the reaction H2* → 2 H* on Al-terminated Al3Ta(110) precovered with 17.2 Al per nm² (1.4 nm² cell) was studied in harmonic transition-state theory on optB88-vdW//rev-vdW-DF2 (remark: the same calculation in rev-vdW-DF2 missed its lab check on clean surfaces' barriers), where its log10 k_b (s⁻¹ per site, unit coverages) at 300 °C equals 4.6 and its log10 of the probability of reaction per surface impingement from the gas at 300 °C equals -10.4.
a Si dangling bond (backed by two O and one Si) near the interface of SiO2 on Si(110) (1.4 Å into the amorphous SiO2 from interface 1, total charge 0, reaction: Si-H + NH3 → Si-NH2 + H2) was studied in RPBE (remark: one path at one site in one model; an end point may not be fully relaxed; more than one step, with one saddle converged; not checked against measurements), where its E_TS − E_FS equals 2.07 eV.